Task: estimate the BEEF-vdW result for tetragonal Zr2CoNiSb2 (space group I-42d).
Answer: DOS near EF (about ±0.4 eV) 0.490 states/eV per atom

Q: What does rVV10 give for an I dopant on a Te site (I_{Te}) in 1T-SiTe2 (space group P-3m1) (1 of 36 replaced) (remark: doubtful)?
A: The DOS near EF (about ±0.4 eV) is 0.500 states/eV per atom.

Q: What does HSE06 give for a neutral In vacancy in Pd5CuIn2 (space group Pbam) (32-atom cell)?
A: The DOS near EF (about ±0.4 eV) is 0.266 states/eV per atom.

Q: What does r²SCAN give for neutral Zn on the In site (Zn_{In}) in tetragonal Ti9ZnIn2 (space group P4/mmm) (24-site supercell)?
A: The DOS near EF (about ±0.4 eV) is 1.189 states/eV per atom.

Q: What does BEEF-vdW give for a Se dopant on a C site (Se_{C}) in hexagonal Cr4AuGaC2 (space group P-6m2) (1 of 8 replaced) (remark: doubtful: the cells may be in different spin or electronic states, so their differences needn't come from the stated change)?
A: The DOS near EF (about ±0.4 eV) is 0.950 states/eV per atom.

Task: estimate the HSE06 result for monoclinic Y4Ni2SiGe3 (space group Cm).
Answer: DOS near EF (about ±0.4 eV) 0.493 states/eV per atom

Q: What does PBEsol give for Sn substituting for Pb in La5Pb3Sb (space group P63/mcm) (8.33% Sn)?
A: The DOS near EF (about ±0.4 eV) is 0.994 states/eV per atom.

Task: estimate the MS0 result for neutral Y on the Zr site (Y_{Zr}) in rhombohedral YZr2Cu9 (space group R-3m) (36-site supercell).
Answer: DOS near EF (about ±0.4 eV) 0.664 states/eV per atom